With r2SCAN meta-GGA, we obtain for orthorhombic Pd₅Au₆Zn [Immm] a volume of 16 Å³/atom.
Calculations on hexagonal Y₅Sc [P6̄2m] with r2SCAN meta-GGA yield a volume of 32 Å³/atom.